Computed values

Formula; Case; Theory; Remark; Result
a single Al adatom on Au(111) under 1.5% of biaxial compression; -; RPBE; the same calculation in r2SCAN+rVV10 missed its lab check on metal adatoms; energy of adsorption from the free atom (negative for stable adsorption) -2.882 eV
w-aluminum nitride; Y-Y pair (Y(Al)–Y(Al)), charge -1, spin 1/2, about Cs symmetry, nucleus: Al with 4 N at 1.82 to 1.91 Å, 3.13 Å from the atom with the most spin, mean of 2 alike; HSE06; the isotropic part lacks core polarization; "²⁷Al Fermi contact coupling A_iso 21.9 MHz; ²⁷Al dipolar hyperfine coupling b (A_∥ = a_iso + 2b) 0.92 MHz"
CoCl2(10-14); reaction Co(dmae)2* → Co vacancy + Co(dmae)2(g) (dmae = 2-dimethylaminoethoxide) at a top Co atom (originally bonded to 5 Cl), 1.49 nm² cell; RPBE//r2SCAN+rVV10; not checked against measurements; energy to desorb the etch product 0.26 eV
AlH(CH3)* on Al/Sc-terminated Al3Sc(111) precovered with 8.6 Cl*/nm²; supercell area of 1.16 nm²; optB88-vdW//rev-vdW-DF2; "the same calculation in rev-vdW-DF2 missed its lab check on clean surfaces; an adsorbed state may be short-lived; it binds differently on the clean surface"; E_ads − E_ads(clean surface), positive if weaker 0.17 eV